the anatase-type SnO2 (100) surface (I4_1/amd) (6.0 Å thick film) was studied in rigid-ion Morse (force field), where its surface energy γ equals 1.8 J m-2.
Within r²SCAN, a neutral interstitial H atom (H_{i}) in TaWMoSi6 (Cm) (27-atom cell, μ_i = μ_i(pure element)) is found to have an E_f of 0.8 eV.
the 2H-CuAlO2 (11-20) surface (5.8 Å thick film) was studied in optB88-vdW (remark: doubtful: it includes the strain energy of another functional's geometry), where its surface energy γ equals 1.7 J m-2.
Within LDA, a neutral Ni interstitial (Ni_{i}) in Co4NiSi10 (C2/m) (simulation box of 45 atoms) is found to have a maximum displacement of a host atom from its unrelaxed position of 0.170 Å.
Within r²SCAN, a neutral vacant Ti site (Va_{Ti}) (site 1 of 2) in SrTiO3 (P6_3/mmc) (simulation box of 30 atoms) is found to have a largest local magnetic moment (spin contribution) of 0.454 μ_B.
Within PBEsol, FeRu (C2/m) is found to have a formation enthalpy of 0.1 eV per atom.
the LaY3O6 (11-20) surface (P3m1) (5.6 Å thick film) was studied in r²SCAN, where its electron affinity (EA) equals 1.1 eV.
the V3B4 (100) surface (Immm) (7.4 Å thick film) was studied in r²SCAN (remark: doubtful: it includes the strain energy of another functional's geometry), where its surface energy γ equals 3.9 J m-2.